Within GGA-PBEsol, an isolated Ni adatom on Ti(0001) under 1.5% biaxial compressive strain (remark: the same calculation in r2SCAN+rVV10 missed its lab check on metal adatoms; the program warned about an electronic state) is found to have an E_ads (vs. isolated atom, negative = bound) of -5.637 eV.

Within RPBE//rev-vdW-DF2, the reaction Al(C2H5)3* → Al(C2H5)2* + C2H5* on Al/Ni-terminated NiAl(110) precovered with 2.4 dmap per nm² (1.64 nm² cell, dmap: 1-dimethylamino-2-propoxide) (remark: the layer has a lower arrangement that the search missed; the saddle has no imaginary mode on a rigid slab; it binds differently on the clean surface; the clean surface's cell may differ in width) is found to have a ΔΔE_TS (covered − clean, each vs. gas phase) of 1.39 eV.

the third transition state of the Si-N bond rupture mechanism in the wet etching of SiCN by aqueous HF2⁻ (cluster model SiF3-NHSi(CH3)3) (3 further explicit waters, etchant at 1 mol/L, associative path; at this point: Si-O forms) was studied in B3LYP-D4/C-PCM, where its Si-N bond distance (bond to the leaving group) equals 1.895 Å, its imaginary frequency magnitude equals 66 cm^-1, its r(Si–O, forming) equals 3.198 Å and its bond angle between the attacking and departing groups equals 85 degrees.

Within PW6B95-D3(BJ)//ωB97X-D3(BJ), the gas-phase protolysis Pt(MeCp)(CH3)2I + HI → Pt(MeCp)(CH3)I2 + CH4 (remark: the same calculation in ωB97M-V missed its lab check on transition metals' reaction enthalpies) is found to have a heat of reaction ΔH at 298 K of -111.4 kJ/mol.

Within HSE06 on r2SCAN geometries, an O atom (bonded to 2 Ga and 1 Zn at 1.83 to 1.96 Å) in Ga-Zn-O in the amorphous phase (Ga:Zn at. ratio 2:1) (defect-free, quenched sample 6) (remark: such values missed their lab check; a learned potential made the glass) is found to have a ¹⁷O quadrupolar coupling constant C_Q of 5.49 MHz.

Within DD-PBE0 on HSE06 geometries, B on Ga's site next to Fe on Ga's site in wurtzite GaN (P63mc) (charge +1, spin 3, about C1 symmetry, nucleus: Fe with 4 N at 1.94 to 2.06 Å, part of the defect and with the most spin) (remark: a state with opposed spins is lower; not HSE06's ground state) is found to have an atomic spin population (Voronoi partitioning) of 4.080 electrons.

Within r2SCAN-D4//ωB97X-D3(BJ), dissociative electron capture by gaseous WCl5(NiPr2) to give WCl4(NiPr2)⁻ and atomic chlorine (remark: not checked against measurements) is found to have a thermochemical threshold at 0 K of -0.28 eV.

a short-circuited TaC(111)/Al0.75Y0.25N(0001)/TaC(111) capacitor with a wurtzite film and C-terminated electrodes (8 cation planes thick, ordered alloy with zigzag chains of the rarer cation, rock-salt TaC strained to fit the film, abrupt single-domain model) was studied in PBEsol with a finer k-mesh on r2SCAN+rVV10 geometries (remark: the same calculation in r2SCAN+rVV10 missed its lab check; the electrode is strained by up to 6.2%; includes any change in the interface's bonding), where its change in electron Schottky barrier height on polarization reversal (P away from minus toward the electrode) equals -0.82 eV.

Within GGA-PBEsol, the band of the Al-F stretch of F bonded to two Al (one mode per cell) at the reacting site after the step MoF6 → MoF5* + F* on bare (111)-oriented Al (1.1 nm² cell) (remark: not checked against measurements; the product may have lower forms) is found to have a per-cell infrared absorption intensity for light polarized normal to the surface of 2.1 km/mol.

the gas-phase reaction W(CO)5(CNMe) → W(CO)5 + CNMe (CNMe: methyl isocyanide) was studied in a collision-limit estimate on r2SCAN-D4//PBE0-D3(BJ) (remark: not checked against measurements), where its upper bound on log10(k∞/s⁻¹) at 200 °C equals -6.0, its upper bound on log10(k∞/s⁻¹) at 300 °C equals -1.8 and its upper bound on log10(k∞/s⁻¹) at 400 °C equals 1.1.

He trapped at a vacancy of Al in ScAl (Pm-3m) (He next to 8 Sc and 6 Al, including the vacancy's formation, He taken from He gas, removed Al referred to the pure element) was studied in r²SCAN (remark: not checked against measurements), where its solution energy E_sol excluding zero-point energy equals 2.95 eV and its E_sol (with ZPE) equals 3.00 eV.

The F_O-F_O complex in rutile TiO2 (P42/mnm) (charge 0, spin 1, about C2 symmetry, nucleus: F with 3 Ti at 2.12 to 2.14 Å, part of the defect, 4.06 Å from the atom with the most spin, mean of 2 alike) was studied in PBEsol on HSE06 geometries, where its atomic spin population (Voronoi partitioning) equals 0.000 electrons.

Co on Sn's site in rutile SnO2 (P42/mnm) (charge +1, spin 1, about C2v symmetry, nucleus: Sn with 6 O at 2.04 to 2.13 Å, 3.58 Å from the atom with the most spin, mean of 2 alike) was studied in r2SCAN on HSE06 geometries (remark: the ground state is unsure; the isotropic part lacks core polarization), where its Fermi contact term of the ¹¹⁹Sn hyperfine interaction equals 18.0 MHz and its axial component b of the tin-119 hyperfine tensor (A∥ = A_iso + 2b) equals 0.73 MHz.

Within r²SCAN, Ga vacancy near the pseudomorphic Al0.25Ga0.75N/GaN(0001) interface (6.2 Å into the GaN from interface 1, the Ga face, (0001), of GaN against Al0.25Ga0.75N, at a site bonded to 4 N) (remark: one site in one model; a broken-symmetry spin state; the same calculation in HSE06 missed its lab check) is found to have an effective electron correlation energy, U_eff, of the defect in charge state 0 of 0.90 eV.

An O atom (bonded to 3 In and 2 Zn; 3.69 Å from the defect) at interstitial H (charge -1; as a hydroxyl; nearest metals Ga at 2.3 Å, Zn at 2.6 Å, In at 2.7 Å, Ga at 2.7 Å and Ga at 3.0 Å) in non-crystalline In–Ga–Zn oxide with [In]:[Ga]:[Zn] = 3:2:1 was studied in r²SCAN (remark: such values missed their lab check; a learned potential made the glass; it may ionize in a larger cell; metals trap two of the electrons, and in HSE06 such forms are almost never as stable as charge +1; the sign means little, as η is near 1), where its ¹⁷O quadrupolar coupling constant C_Q equals 1.20 MHz and its EFG tensor asymmetry equals 0.92.

Within LAK on r2SCAN geometries, an O atom (bonded to 2 Ga and 1 Zn; 3.55 Å from the defect) at interstitial H (charge +1; as a hydroxyl; nearest metals Ga at 2.3 Å, Zn at 2.4 Å, Zn at 2.5 Å, Zn at 2.7 Å and Ga at 2.9 Å) in non-crystalline In–Ga–Zn oxide with [In]:[Ga]:[Zn] = 1:3:2 (remark: such values missed their lab check; a learned potential made the glass; includes a lasting rearrangement of the glass) is found to have a ¹⁷O quadrupolar coupling constant C_Q of 5.35 MHz.

Within DD-r2SCAN, the Ge_Ga-Fe_Ga complex in monoclinic Ga2O3 (in its lowest form at each charge) (remark: the supercell may bias an open shell's anisotropy; not checked against measurements) is found to have a lowest eigenvalue of the elastic dipole tensor in charge state +1, with the Fermi level at the VBM (positive for lattice expansion) of 0.6 eV, a second-largest principal value of the elastic dipole tensor P_ij at q = +1 with the Fermi level at the valence band edge (positive sign for expansion) of 0.9 eV and a largest eigenvalue of the defect force-dipole tensor at charge +1, with the Fermi level at the valence band edge (positive when the defect expands the lattice) of 2.2 eV.

Within harmonic transition-state theory on RPBE//rev-vdW-DF2, the reaction (Cp)* → cyclo[CCHCHCHCH]* + H* on Mo/Si-terminated tetragonal MoSi2(110) is found to have a log10(k_f/s⁻¹) at 200 °C of 5.9, a log10(k_f/s⁻¹) at 300 °C of 7.4, a log10(k_f/s⁻¹) at 400 °C of 8.4 and a log10 of the site-normalized backward rate constant in s⁻¹ at unit coverages, 300 °C of 6.1.

Within r2SCAN+rVV10, a single N2 molecule on an intact free-standing monolayer of InSe (in its well within the opening) is found to have a computed Γ-point band gap (64-atom sheet supercell) of 1.90 eV.

Within HSE06 (relaxed in HSE06), substitutional F at the O site in a-InGaZnO with In:Ga:Zn = 3:1:2 (at an O site originally bonded to Zn at 1.93 Å, Zn at 1.94 Å, In at 2.05 Å) (remark: a learned potential made the glass; not checked against measurements; one site in one model) is found to have a Fermi level, counted upwards from the conduction band minimum, at which the ion takes two electrons and parts into a neutral O vacancy and a distant ion (charge +1) of 0.68 eV.

Within r2SCAN with a full core hole, an O atom (neighbours Ga at 1.94 Å (which has 4 O), Ga at 2.00 Å (4 O), In at 2.16 Å (6 O), In at 2.52 Å (6 O); 1.98 Å from the defect) at an O vacancy (charge 0; the missing O was bonded to 1 In and 2 Ga; nearest metals In at 1.6 Å, Ga at 1.8 Å, Ga at 2.1 Å, In at 2.9 Å and In at 3.6 Å) in non-crystalline In–Ga–Zn oxide with [In]:[Ga]:[Zn] = 2:3:1 (remark: such values missed their lab check; a learned potential made the glass) is found to have a chemical shift of the O K absorption edge onset vs. the same atom with the defect absent of 0.05 eV and a shift in the center of gravity of the O K-edge absorption relative to the same atom without the defect of 0.09 eV.

a (110) superlattice of perovskite BaTiO3 and BaSnO3 (1 and 1 cation planes in turn, stress-free, space group P4mm) was studied in DFT-LDA (remark: not checked against measurements), where its computed electronic band gap equals 2.8 eV.

An ordered monolayer of the thiol C11H24OS (R-SH → RS* + H*, R = 11-hydroxyundecyl, H* on a surface anion) on bare (10-10) surface of AlN (4.32 molecules per nm², 2 per cell) was studied in optB88-vdW on rev-vdW-DF2 geometries (remark: not checked against measurements), where its energy change per molecule on reaction of the gas with the uncoated surface (negative if energy is released) equals -4.36 eV.

Within r2SCAN on r2SCAN+rVV10 geometries, a surface W atom (bonded to 10 W, and to P of the adsorbate; level with the adsorbate-free surface's top heavy atom) beside reacted BuPO3H2 (split into C4H10O2P (on W) and OH (on W)) on adsorbate-free W (110) facet (coverage 0.67 per nm²) (remark: other products may be lower) is found to have a ground-state q_Bader(W) of 0.10 e and a Q_Bader of W (final state, incl. core-hole charge) of -0.52 e.

N_i migration in TiC (Fm-3m) (at rest N takes a site of C and pushes that atom out) was studied in r2SCAN+rVV10 + harmonic transition-state theory on rescaled r2SCAN geometries and vibrations (remark: not checked against measurements; the lowest interstitial has a host atom off its site, which may take a high barrier to reach; in the undisturbed crystal it would dissolve less, bind to vacancies much more strongly and perhaps move faster; most of the impurity would be trapped at vacancies, so a measured diffusivity would be lower), where its common logarithm of the diffusion constant in m² s⁻¹ at 100 °C equals -48.7, its common logarithm of the diffusion constant in m² s⁻¹ at 400 °C equals -30.4, its common logarithm of the diffusion constant in m² s⁻¹ at 800 °C equals -21.9, its diffusion activation energy Q (from the slope of the Arrhenius plot at 400 °C) equals 3.04 eV and its log₁₀[D₀/(m² s⁻¹)] at 400 °C equals -7.6.

Within r²SCAN, the Ru-H pair (Ru on Mo's site and interstitial H) in Mo (Im-3m) (108-site supercell, 2.85 Å apart, sharing 2 host neighbours, H beside 4 Mo) is found to have a V_rel(pair) − ΣV_rel(isolated defects) of 0.0 Å³, a largest shift in position of any host atom of 0.09 Å, a net Bader charge of ruthenium of -0.81 e, a minimum Ru-Mo distance of 2.72 Å, an off-center displacement of Ru of 0.04 Å and a net Bader charge of hydrogen of -0.52 e.

A surface Al atom (bonded to 6 Ru and 3 Al, and to 2 C of the adsorbate; 0.2 Å below the adsorbate-free surface's top heavy atom) beside intact adsorbed RuCp2 on clean (110) surface of RuAl (coverage 1.00 per nm²) was studied in r2SCAN+rVV10 (remark: partly dissociated, with a bond stretched by over 18%; at best metastable, as a reacted form is lower), where its min. Al-Ru bond distance equals 2.43 Å, its length of the longest aluminum–ruthenium bond equals 2.58 Å, its smallest bonded Al–Al distance equals 2.84 Å, its longest Al–Al bond length equals 2.92 Å, its length of the shortest aluminum–carbon bond to the adsorbate equals 2.19 Å and its Al-C bond length to adsorbate (max) equals 2.20 Å.

Within r²SCAN, the v_Si-Zr_Si complex in quartz (SiO2) (P3221) (net spin 1 μB at charge +1 and 0 μB at charge 0) (remark: from an extrapolated curve; such values missed their lab check) is found to have an energy released on relaxing charge state +1 from the equilibrium geometry of charge state 0 to its own of 1.10 eV and a Huang–Rhys factor on the q = +1 potential energy surface, starting from the q = 0 structure of 40.

Within TASK, interstitial hydrogen near the interface between HfO2 and Ge(001) (0.1 Å into the Ge from interface 2, the lower (001) face of Ge against HfO2, bonded to 1 O at charge +1, bonded to 1 O at charge -1) (remark: one site in one model; one charge is only metastable; includes a wider rearrangement of the stack; the H stays a proton, with its electrons on the stack's own atoms; its depth differs with its charge; the same calculation in HSE06 missed its lab check) is found to have an E(+1/0) − E_V, with E_V of Ge of 2.74 eV and an E(+1/-1) − E_V, with E_V of Ge of 1.59 eV.

Within RPBE, interstitial C at the Σ3 (112)[1-10] STGB in fluorite CoSi2 (one solute atom per 1.04 nm²) (remark: not checked against measurements; it's nearly two separate defects in one place) is found to have a segregation energy from its most stable form, which pushes one Co off its site into an interstice, in bulk CoSi2 (negative if bound) (most stable site) of -0.75 eV.

Within r²SCAN, a Zn atom (bonded to 4 O; 2.93 Å from the defect) at interstitial H (charge -1; as a hydroxyl; nearest metals Zn at 2.3 Å, Zn at 2.4 Å, Zn at 2.5 Å, Ga at 2.5 Å and Zn at 2.7 Å) in amorphous Ga-Zn oxide (Ga:Zn = 1:5) (remark: such values missed their lab check; a learned potential made the glass; metals trap two of the electrons, and in HSE06 such forms are almost never as stable as charge +1; includes a lasting rearrangement of the glass) is found to have a ⁶⁷Zn C_Q of 21.5 MHz and an EFG tensor asymmetry of 0.78.

Within RPBE on rescaled r2SCAN geometries, an additional O atom in a-WSi2 (in one cell, at the highest saddle of the easiest endless path, with nearby atoms Si 1.71, Si 1.97, W 2.24 Å away, without zero-point energy) (remark: not checked against measurements; the glass itself settled at a saddle, which makes this unsure; for H in metallic glasses such barriers are mostly above the measured ones; a learned potential made the glass) is found to have a per-atom permeation barrier with respect to gaseous triplet O2 of -0.04 eV.